Within PET-OMat-S (machine-learned potential), neutral antisite tungsten on the selenium sublattice (site 2 of 4) in NbW3Se8 (space group P-6m2) (36-atom supercell, elemental reference states) (remark: doubtful: it includes the strain energy of another functional's geometry) is found to have an E_f of 5.21 eV.

A neutral missing chlorine atom (site 1 of 3) in Tl5RbCl5Br (space group Pmmm) (24-atom supercell, elemental reference states) was studied in PET-OMat-S (machine-learned potential), where its E_f equals 3.26 eV.

Neutral antisite tin on the tellurium sublattice in a sheet of SnPtTeSSe2 (36-atom supercell, elemental reference states) was studied in PET-OMat-S (machine-learned potential), where its E_f equals 0.79 eV.

Within PBE, neutral interstitial fluorine in cubic AlF3 (in the fluorine-rich limit, using a cell of 32 atoms) (remark: doubtful: it includes the strain energy of another functional's geometry) is found to have an E_f of 1.70 eV.

Within MACE-MPA-0 (machine-learned potential), the neutral oxygen interstitial in rock-salt TaC (space group Fm-3m) (in the tantalum-rich limit, using a cell of 32 atoms) is found to have an E_f of 2.45 eV.

Within PBE+D3(BJ), a neutral S vacancy in Sn2SSe3 (space group P3m1) (24-atom cell, from the pure elements) is found to have an E_f of 1.59 eV.

Within MACE-MPA-0 (machine-learned potential), the neutral hydrogen interstitial in BaSrTiSnO6 (space group Pmm2) (30-atom supercell, elemental reference states) is found to have an E_f of 0.11 eV.

Within PBEsol, neutral antisite aluminum on the gallium sublattice in AlGaF6 (space group P4/mmm) (32-atom supercell, elemental reference states) is found to have an E_f of -3.74 eV.

A neutral missing germanium atom in rutile GeO2 (space group P4_2/mnm) (in the germanium-rich limit, using a cell of 24 atoms) was studied in r2SCAN, where its E_f equals 12.30 eV.

Within RPBE, a neutral Si vacancy (site 1 of 2) in GeSi5N8 (space group I-4) (28-atom cell, from the pure elements) (remark: doubtful: it includes the strain energy of another functional's geometry) is found to have an E_f of 9.62 eV.

Within PBE+D3(BJ), a neutral missing sulfur atom (site 1 of 4) in In2SeS (space group P1) (32-atom supercell, elemental reference states) is found to have an E_f of 2.48 eV.

Within PBE, neutral antisite hafnium on the tin sublattice in HfSn2Se6 (space group C2/m) (27-atom supercell, elemental reference states) (remark: doubtful: it includes the strain energy of another functional's geometry) is found to have an E_f of -2.99 eV.

Within PET-OMAD-S (machine-learned potential), a neutral missing carbon atom (next to 3 Nb and 2 Ta) in TaNbC2 (space group P-6m2) (32-atom supercell, elemental reference states) is found to have an E_f of 1.53 eV.

Within PBEsol, neutral interstitial lanthanum in Ce2LaO3 (space group P-3m1) (24-atom supercell, elemental reference states) is found to have an E_f of 8.54 eV.

A neutral missing oxygen atom in MgH4O2Cl2 (space group C2/m) (36-atom supercell, elemental reference states) was studied in PBE, where its E_f equals 3.50 eV.

Within LDA, a neutral Zn vacancy in CdZnS2 (space group P3m1) (36-atom cell, from the pure elements) (remark: doubtful: it includes the strain energy of another functional's geometry) is found to have an E_f of 4.09 eV.

Within PBE, a neutral missing tellurium atom (site 2 of 2) in Ge3STe2 (space group Cm) (24-atom supercell, elemental reference states) (remark: doubtful: it includes the strain energy of another functional's geometry) is found to have an E_f of 1.72 eV.

Within PET-OMAD-S (machine-learned potential), a neutral Se vacancy in a sheet of NbSe2 (36-atom cell, Se-rich) is found to have an E_f of 2.52 eV.

Neutral interstitial oxygen in BaSrTi2O6 (space group Pm) (30-atom supercell, elemental reference states) was studied in r2SCAN (remark: doubtful: it includes the strain energy of another functional's geometry), where its E_f equals 1.90 eV.

The neutral oxygen interstitial in Nb4WCN4 (space group P3m1) (40-atom supercell, elemental reference states) was studied in PBEsol, where its E_f equals 2.17 eV.

Within PBE, a neutral missing aluminum atom (site 2 of 3) in GaAlN2 (space group P3m1) (48-atom supercell, elemental reference states) (remark: doubtful) is found to have an E_f of 8.82 eV.

Within PBE+D3(BJ), a neutral S-on-Nb antisite in NbMoS2Se2 (space group P3m1) (under -0.8% of biaxial strain in the (0001) plane, 24-atom cell, from the pure elements) is found to have an E_f of 4.47 eV.

A neutral Sc vacancy (site 1 of 3) in Sc5InN6 (space group P-3m1) (36-atom cell, from the pure elements) was studied in TPSS (remark: doubtful: it includes the strain energy of another functional's geometry), where its E_f equals 9.75 eV.

Within MACE-MPA-0 (machine-learned potential), a neutral C vacancy (site 4 of 6) in HfSiC2 (space group P3m1) (36-atom cell, from the pure elements) is found to have an E_f of 0.60 eV.